According to PBE+U, CsHgVF6 in Imma has a net spin moment of 0.00 Bohr magnetons per atom.